DFT results

intermetallic La2Ni2In3 in #12 was studied in r²SCAN, where its bulk modulus K equals 74 GPa.

Within r²SCAN, intermetallic Ni2Ir in #164 is found to have a reflectance at 450 nm of 70 %, a reflectance at 550 nm of 68 %, a reflectance at 633 nm of 70 % and a reflectance at 650 nm of 71 %.

Within r²SCAN, intermetallic FeCuAl2 in #123 is found to have a dNN(Cu–Al) of 2.54 angstrom and a dNN(Fe–Al) of 2.54 angstrom.

CdBeTe2 in P-4m2 was studied in r2SCAN+rVV10, where its enthalpy of formation equals -0.43 eV per atom.